Simulation summary

V₆WGe (space group Amm2), neutral antisite germanium on the vanadium sublattice (site 1 of 4), relative to the pure elements, supercell of 32 atoms
functional: BEEF-vdW
remark: doubtful: it includes the strain energy of another functional's geometry
formation enthalpy: -0.79 eV

Fe₄CoGe₂ (space group R3̄m), neutral germanium vacancy, relative to the pure elements, supercell of 28 atoms
functional: SOGGA11
remark: doubtful: it includes the strain energy of another functional's geometry
formation enthalpy: 1.00 eV

Sn2GeS2Se4 (space group P3m1), neutral F interstitial, 36-atom cell, from the pure elements
functional: rVV10
remark: doubtful: the cells may differ in a second way, such as a distortion that only some of them made, so their differences needn't come from the stated change
formation enthalpy: -3.13 eV

HfTa₂NbN₄ (space group P3m1), neutral tantalum vacancy (site 2 of 2), relative to the pure elements, supercell of 32 atoms
functional: PBEsol
formation enthalpy: 2.34 eV

Zr2NiAl8 (space group P4/mmm), neutral Al vacancy (site 3 of 3), 44-atom cell, from the pure elements
functional: r2SCAN+rVV10
remark: doubtful
formation enthalpy: 1.50 eV

Sn2Si4C3Ge3 (space group Pm), neutral Ge vacancy (site 2 of 3), 24-atom cell, from the pure elements
functional: PBEsol
remark: doubtful
formation enthalpy: 0.14 eV

TiPd₃Zn₂ (space group P4/mmm), neutral titanium vacancy, relative to the pure elements, supercell of 24 atoms
functional: r2SCAN+rVV10
remark: doubtful: it includes the strain energy of another functional's geometry
formation enthalpy: 2.47 eV

MnPt3O6 (space group Cmmm), neutral O interstitial, 30-atom cell, from the pure elements
functional: HSE06
remark: not the ground state; doubtful: it includes the strain energy of another functional's geometry
formation enthalpy: 2.78 eV

ZrCo₃Si₂ (space group C2/m), neutral hydrogen interstitial, relative to the pure elements, supercell of 36 atoms
functional: r2SCAN+rVV10
remark: doubtful: it includes the strain energy of another functional's geometry
formation enthalpy: -0.10 eV

SrNiCu₂ (space group R3m), neutral copper vacancy (site 1 of 2), relative to the pure elements, supercell of 32 atoms
functional: r2SCAN+rVV10
formation enthalpy: 1.55 eV

Cd4Hg3S6Se (space group R3m), neutral S vacancy (site 1 of 6), 42-atom cell, from the pure elements
functional: r2SCAN
formation enthalpy: 3.07 eV

Sr₄Zn₃Si (space group Pmm2), neutral zinc vacancy (site 3 of 3), relative to the pure elements, supercell of 32 atoms
functional: PBEsol
formation enthalpy: 0.67 eV

TiCrIr₆ (space group P4/mmm), neutral titanium vacancy, relative to the pure elements, supercell of 32 atoms
functional: r2SCAN+rVV10
remark: doubtful: it includes the strain energy of another functional's geometry
formation enthalpy: 5.52 eV

Ag₃Cu₂Al (space group P3m1), neutral antisite aluminum on the copper sublattice (site 2 of 2), relative to the pure elements, supercell of 24 atoms
functional: WC
remark: doubtful: it includes the strain energy of another functional's geometry
formation enthalpy: -0.94 eV

In5AlAs2Sb4 (space group Pm), neutral Sb-on-In antisite (site 3 of 5), 24-atom cell, from the pure elements
functional: LDA
remark: doubtful: it includes the strain energy of another functional's geometry
formation enthalpy: 1.32 eV

HfNbTi₂O₈ (space group Pmm2), neutral titanium vacancy (site 2 of 2), relative to the pure elements, supercell of 24 atoms
functional: PBEsol
formation enthalpy: 9.54 eV

coldwellite (Pd₃Ag₂S), neutral antisite silver on the palladium sublattice, relative to the pure elements, supercell of 24 atoms
functional: MS-PBEl
remark: doubtful: it includes the strain energy of another functional's geometry
formation enthalpy: 0.80 eV

Ba₂MgP₂ (space group Ibam), neutral interstitial magnesium, relative to the pure elements, supercell of 30 atoms
functional: PET-MAD-S 1.6 (machine-learned potential)
formation enthalpy: 0.97 eV

Cu2Ge (space group P4/nmm), neutral Ge interstitial, 24-atom cell, Cu-rich
functional: PET-OMAD-S (machine-learned potential)
remark: doubtful: the cell, or its vacuum, may be too small for this result
formation enthalpy: 0.92 eV

SnSi9 (space group I-4), neutral Si-on-Sn antisite, 40-atom cell, Sn-rich
functional: r2SCAN+rVV10
remark: doubtful: it includes the strain energy of another functional's geometry
formation enthalpy: -0.27 eV

HfRh3B (space group Pm-3m), neutral Hf vacancy, 35-atom cell, from the pure elements
functional: SCAN+rVV10
remark: doubtful: it includes the strain energy of another functional's geometry
formation enthalpy: 4.83 eV

Pb2Sn3HgS6 (space group P1), neutral Sn vacancy (site 1 of 3), 36-atom cell, from the pure elements
functional: HSE06
remark: doubtful: it includes the strain energy of another functional's geometry
formation enthalpy: -0.01 eV

Hg₇SeTe₆ (space group Cm), neutral mercury vacancy (site 3 of 7), relative to the pure elements, supercell of 42 atoms
functional: PET-OMAD-S (machine-learned potential)
formation enthalpy: 1.44 eV

LaAg₆Al₆ (space group C2/m), neutral silver vacancy (site 1 of 3), relative to the pure elements, supercell of 26 atoms
functional: r2SCAN
formation enthalpy: 0.67 eV

MgTiCu4 (space group P4/mmm), neutral Ti-on-Mg antisite, 24-atom cell, from the pure elements
functional: PBEsol
formation enthalpy: -0.26 eV

Ca₂CuZn₄Ge₃ (space group P4̄m2), neutral germanium vacancy (4-fold site), relative to the pure elements, supercell of 30 atoms
functional: r2SCAN
formation enthalpy: 1.35 eV

Hf5Ga2Sb (space group Fmmm), neutral Ga vacancy, 32-atom cell, from the pure elements
functional: PBEsol
formation enthalpy: 2.85 eV

Ti5Mo3 (space group Pmm2), neutral Mo-on-Ti antisite (site 4 of 4), 32-atom cell, Mo-rich
functional: PET-OMAD-S (machine-learned potential)
formation enthalpy: -0.31 eV

CsScCdCl6 (space group P312), neutral Cd-on-Cl antisite, 27-atom cell, from the pure elements
functional: r2SCAN
formation enthalpy: 4.49 eV

Ga3P2As (space group Pmn21), neutral Ga vacancy (next to 3 As and 1 P), 24-atom cell, from the pure elements
functional: PBEsol
formation enthalpy: 3.41 eV

Zr₂TiMnS₆ (space group R3), neutral zirconium vacancy (site 1 of 2), relative to the pure elements, supercell of 30 atoms
functional: PBEsol
formation enthalpy: 4.12 eV

TiPt4S10 (space group P-3m1), neutral S vacancy (site 1 of 5), 45-atom cell, from the pure elements
functional: HSE06+D3(BJ)
remark: doubtful: it includes the strain energy of another functional's geometry
formation enthalpy: 2.88 eV